r2SCAN ΔSCF on r2SCAN+rVV10 geometries run on monoclinic HfO2(-111) hydroxylated to 2.3 bridged and 2.3 terminal OH groups/nm², surface Hf atom (bonded to 6 O, and to O of the adsorbate; 1.7 Å below the adsorbate-free surface's top heavy atom) beside the adsorbed product of the step O-H* + O-Hf(OtBu)3* → (O)2Hf(OtBu)2* + tBuOH (earlier: Hf(OtBu)4 binds at O-H and loses OtBu as tBuOH), surface concentration Γ = 0.76 nm⁻² (remark: its lab check passed, but had no case like this; its calibration, in a metal, may not carry over; the product may have lower forms; less sure for a transition metal in a compound) finished: EB(Hf 4f7/2) (adsorbate-free surface E_vac = 0, calibrated to one experimental line) = 21.59 eV
r2SCAN ΔSCF on r2SCAN+rVV10 geometries run on amorphous SiO2 with 4.1 Si-CH3 per nm², Hf atom (in C12H28HfO4; bonded to 4 O, and to O of the surface) of reacted Hf(OiPr)4 (split into C9H21HfO3 (on O) and C3H7O (on Si)), coverage 0.34 per nm² (remark: its lab check passed, but had no case like this; one small patch, and a learned potential made the glass; its calibration, in a metal, may not carry over; other products may be lower; less sure for a transition metal in a compound) finished: EB(Hf 4f7/2) (adsorbate-free surface E_vac = 0, calibrated to one experimental line) = 21.23 eV
r2SCAN ΔSCF on r2SCAN+rVV10 geometries run on Ru(0001), with a quarter layer of O in hcp hollows (2×2), Hf atom (bonded to 4 N, and to O of the surface) of intact adsorbed Hf(NEt2)4, coverage 0.57 per nm² (remark: its lab check passed, but had no case like this; its calibration, in a metal, may not carry over; less sure for a transition metal in a compound) finished: Hf 4f7/2 BE (vs. EF, one-point calibration to experiment) = 15.24 eV
PBEsol ΔSCF on r2SCAN+rVV10 geometries run on bare Pt(111) slab, Hf atom (bonded to 4 N, and to 2 Pt of the surface) of intact adsorbed Hf(NMe2)4, surface concentration Γ = 0.94 nm⁻² (remark: its lab check passed, but had no case like this; its calibration, in a metal, may not carry over; less sure for a transition metal in a compound) finished: Hf 4f7/2 BE (vs. EF, one-point calibration to experiment) = 14.92 eV
r2SCAN ΔSCF on r2SCAN+rVV10 geometries run on a-Ta2O5 with OH coverage of 4.7 nm⁻², Hf atom (in C7H12HfNO; bonded to N, O and 5 C, and to 2 O of the surface) of the adsorbed product of the step O-Hf(C5H5)(NMe2)2* + H2O → O-Hf(C5H5)(NMe2)(OH)* + HNMe2 (earlier: HfCp(NMe2)3 binds at O-H and loses NMe2 as HNMe2), surface concentration Γ = 0.79 nm⁻² (remark: its lab check passed, but had no case like this; one small patch, and a learned potential made the glass; the surface is metastable, as it has a lower form; its calibration, in a metal, may not carry over; the product may have lower forms; less sure for a transition metal in a compound) finished: EB(Hf 4f7/2) (adsorbate-free surface E_vac = 0, calibrated to one experimental line) = 21.10 eV
HSE06 ΔSCF on r2SCAN+rVV10 geometries run on hydroxyl-covered β-Ga2O3(010) slab with 5.8 terminal and 5.8 bridging OH per nm² of surface, Hf atom (in C8H26HfN4; bonded to 4 N, and to 2 O of the surface) of reacted Hf(NMe2)4 (turned into C8H26HfN4 (with H2 from the slab, on O)), surface concentration Γ = 0.73 nm⁻² (remark: its lab check passed, but had no case like this; its calibration, in a metal, may not carry over; other products may be lower; less sure for a transition metal in a compound) finished: EB(Hf 4f7/2) (adsorbate-free surface E_vac = 0, calibrated to one experimental line) = 21.52 eV